Formula	Space group	Functional	Remark	Heat of formation [eV per atom]
HgSnSTe	I4̄m2, no. 119	PET-OMat-S (machine-learned potential)	-	-0.14
CoPdGe₂Si₂	R3̄m, no. 166	r2SCAN	-	-0.14
GeBi₂Se₂Te₂	R3̄m, no. 166	WC	doubtful: it includes the strain energy of another functional's geometry	-0.04
AuCuBrI	P3m1, no. 156	r2SCAN	-	-0.17
In₄Sn₃PbTe₄	Pm, no. 6	r²SCAN+D3(BJ)	-	-0.25
Sr2Ni3O8	C2/m	HSE06	-	-1.45
CuInBr4	I-4	LAK	doubtful: it includes the strain energy of another functional's geometry	-1.01
Sn₆PdSe₂	P6̄2m, no. 189	N12	-	-0.21
MnFeAu₄Ga₂	P4/mmm, no. 123	LDA	-	0.05
NbTaInC	P3̄m1, no. 164	PBEsol	-	-0.49
ScMn₂Al₅	I4/mmm, no. 139	LDA	doubtful: it includes the strain energy of another functional's geometry	-0.33
ZrCo₂Zn	Fm3̄m, no. 225	OFR2	-	-0.28